Calculated properties

LiMnP [P4_222] was studied in DFT (r2SCAN), where its D_calc equals 3.20 g/cc, its E_hull (compound itself excluded from the hull) equals 30 meV/atom and its cohesive energy (E_coh) equals 3.47 eV atom⁻¹. As measured, LiMnP (LiMnP type, P4/nmm) has a density of 3.05 g/cm³ (measured density).
Within DFT (r2SCAN), MgZn2S3 [Cmc21] is found to have a D_calc of 3.38 g/cc, an E_hull (compound itself excluded from the hull) of 17 meV/atom and a cohesive energy (E_coh) of 3.45 eV atom⁻¹.
Within DFT (r2SCAN), SnNbS3 [P21/c] is found to have a D_calc of 4.44 g/cc, an E_hull (compound itself excluded from the hull) of 85 meV/atom, a cohesive energy (E_coh) of 4.58 eV atom⁻¹ and a density of states at the Fermi energy of 0.26 per eV per atom.
Sr2ThAs2Te [P-3m1] was studied in r2SCAN+rVV10, where its D_calc equals 6.01 g/cc, its E_hull (compound itself excluded from the hull) equals 25 meV/atom and its cohesive energy (E_coh) equals 4.87 eV atom⁻¹.
A15 V3Ir was studied in DFT (PBE), where its D_calc equals 10.48 g/cc, its E_hull (compound itself excluded from the hull) equals -237 meV/atom, its cohesive energy (E_coh) equals 6.37 eV atom⁻¹ and its density of states at the Fermi energy equals 0.58 per eV per atom.
Ga2B3P5O20 [C2] was studied in DFT (r2SCAN), where its D_calc equals 2.97 g/cc, its E_hull (compound itself excluded from the hull) equals 13 meV/atom and its cohesive energy (E_coh) equals 5.67 eV atom⁻¹.
Within DFT (PBE), PaCo2Si2 [I4/mmm] is found to have a D_calc of 9.07 g/cc, an E_hull (compound itself excluded from the hull) of -87 meV/atom, a cohesive energy (E_coh) of 5.98 eV atom⁻¹ and a density of states at the Fermi energy of 0.87 per eV per atom.
Within r2SCAN+U, BaNi4O8 [R-3m] is found to have a D_calc of 4.68 g/cc and an E_hull (compound itself excluded from the hull) of 41 meV/atom.